According to rev-vdW-DF2//r²SCAN+rVV10, ZnMe2 adsorbed on hydroxylated β-Ga2O3(010), with 5.8 terminal OH and 5.8 bridging OH per nm² (non-dissociative adsorption, θ = 0.73 nm⁻²) (remark: not checked against measurements; at best metastable, as a reacted form is lower in r2SCAN+rVV10) has an adsorption energy E_ads (negative = exothermic) of -0.54 eV.

At the HSE06-D3//r²SCAN+rVV10 level, EtSH adsorbed on hydroxylated wurtzite ZnO(10-10), with 3.0 terminal OH, 3.0 bridging OH and 3.0 H2O per nm² (non-dissociative adsorption, θ = 0.75 nm⁻²) (remark: not checked against measurements; at best metastable, as a reacted form is lower in r2SCAN+rVV10) shows an adsorption energy E_ads (negative = exothermic) of -0.51 eV.

At the RPBE-D3//r²SCAN+rVV10 level, HfCl₄ on Si(111) terminated by one Cl atom per surface Si atom (non-dissociative adsorption, θ = 0.87 nm⁻²) (remark: not checked against measurements) shows an adsorption energy E_ads (negative = exothermic) of -0.31 eV.

According to r²SCAN+rVV10//rev-vdW-DF2, O-precovered Ru(0001) (7.9 O per nm²) with adsorbed H₂O (surface cell area 1.02 nm²) (remark: the same calculation in rev-vdW-DF2 missed its lab check on clean surfaces) has an E_ads (negative if bound) of -0.94 eV and an adsorption energy difference from the bare surface (positive if weaker) of -0.20 eV.

At the ωB97M-V//r²SCAN+rVV10 level, SiMe3(NMe2) adsorbed on α-cristobalite SiO2(101) with 4.9 F per nm² (non-dissociative adsorption, θ = 0.61 nm⁻²) (remark: not checked against measurements) shows an adsorption energy E_ads (negative = exothermic) of -0.64 eV.

At the rev-vdW-DF2//r²SCAN+rVV10 level, EtCOOH adsorbed on bare Cu2O(111) (non-dissociative adsorption, θ = 0.81 nm⁻²) shows an adsorption energy E_ads (negative = exothermic) of -1.47 eV.

At the RPBE level, CH₂ on NH-covered TiN(111) (θ = 1 ML NH, next-layer N sites) (non-dissociative adsorption, θ = 1.08 nm⁻²) (remark: not checked against measurements; an idealized termination; at best metastable, as a reacted form is lower in r2SCAN+rVV10) shows an adsorption energy E_ads (negative = exothermic) of -2.04 eV.

According to r²SCAN+rVV10, SiF2 adsorbed on bare Mo(110) (coverage 0.89 per nm², intact) (remark: this method missed its lab check) has an adsorption energy E_ads (negative = exothermic) of -2.89 eV.